Q: What does PBEsol give for the band of the antisymmetric deformation of GeH3 bonded to Ge (2 modes per cell) at the reacting site after the step GeH4(g) → GeH3* + H* (at neighbouring atoms of two dimers in one row (bare Ge and bare Ge)) on adsorbate-free Si(001)-(2x1) (2.4 nm² per periodic cell) (remark: not checked against measurements; the product may have lower forms)?
A: The IR intensity per cell with the field normal to the surface is 0.1 km/mol.

Task: estimate the rev-vdW-DF2 result for the band of the antisymmetric Si-O stretch of O bonded to two Si (one mode per cell) at the reacting site after the step O-H* + Si(nPr)Cl3 → O-SiCl3* + C3H8 on low-cristobalite SiO2(101) (single-silanol coverage: 4.9 nm⁻²) (1.6 nm² per periodic cell) (remark: not checked against measurements; the product may have lower forms).
Answer: IR intensity per cell with the field normal to the surface 320 km/mol